Computed values

## ordered YMn₂Sn₀.₅Si₁.₅ (No. 38)
hybrid DFT (HSE06) results
remark: doubtful
V/N: 19.2 Å³/atom

## VPd₃ (No. 123)
DFT (r2SCAN) results
DOS within ~0.4 eV of EF: 0.928 states/eV per atom
max. Γ phonon freq. (computed cell): 266.8 cm-1

## MgMnNi₄Au₂N₂ (No. 139)
WC results
remark: not the ground state; doubtful: it includes the strain energy of another functional's geometry
E_form: -0.24 eV/atom

## Ni2AlSi2 (P-3m1)
optB86b-vdW results
E_form: -0.41 eV/atom

## BaB₂ZrS₃O₃ (No. 1)
r²SCAN+D3(BJ) results
calculated Eg^dir: 2.790 eV

## CuAgZnSiTe₄ (No. 82)
DFT (LDA) results
V/N: 26.8 Å³/atom

## HgGaSe2 (R-3m)
WC results
DOS within ~0.2 eV of EF: 0.187 states/eV per atom
average Fermi velocity: 11.71 10⁵ m/s

## Co2FeAl (Fm-3m), -1.5% uniaxial strain along [111]
hybrid DFT (HSE06) results
calculated band gap: 0.00 eV